Simulation summary

When B–F bond cleavage in [B(OH)2F-F]⁻ by OH⁻ in aqueous solution (dissociative route in 1 M etchant with 3 extra explicit solvent waters) is calculated with ωB97M-V/SMD//B3LYP-D4 (remark: this method missed its lab check; continuum solvation is poor at so high a charge), the complexation free energy at 25 °C (reactant complex minus separated reactants) is 30.9 kJ mol⁻¹, the Gibbs energy of the first transition state relative to the separated reactants (B-F breaks, 25 °C) is 63.9 kJ/mol, the Gibbs energy of the reaction intermediate referenced to the infinitely separated reactants (after bond scission, with no group in its place, 25 °C) is 34.7 kJ mol⁻¹, the Gibbs free energy of TS2 (B–O bond formation with H transfer) relative to the separated reactants at 25 °C is 77.0 kJ mol⁻¹ and the ΔG(separated reactants → product complex) at 25 °C is -0.7 kJ mol⁻¹.

When the gas-phase ion-pair formation e⁻ + Si(vinyl)4 → Si(vinyl)3⁺ + C2H3⁻ + e⁻ is calculated with CCSD(T)//ωB97X-D3(BJ) (remark: not checked against measurements), the thermodynamic threshold energy at 0 K is 9.53 eV.

We ran DFT-r2SCAN on the V_N–B complex in hexagonal tantalum nitride [P-6m2, hexagonal] (B with 6 Ta neighbors, incl. vacancy formation, μ_B from α-B, μ_N from elemental N) (remark: not checked against measurements) and found that its dissolution energy neglecting zero-point vibrations is 3.00 eV.

We ran ωB97M-V/SMD//B3LYP-D4 on the SiH(SiH3)2-H + Cl2 reaction (aqueous Si-H oxidation, cluster model of Si) (single-step oxidation in 1 M etchant, 3 extra water molecules treated explicitly) (remark: this method missed its lab check; the change with temperature is unreliable) and found that its activation free energy at 80 °C (largest rise from the reactants or any earlier minimum) is 62.0 kJ mol⁻¹ and its decadic logarithm of the Eyring–Polanyi rate per bond in s⁻¹ at 80 °C with etchant at 1 mol dm⁻³ is 3.7.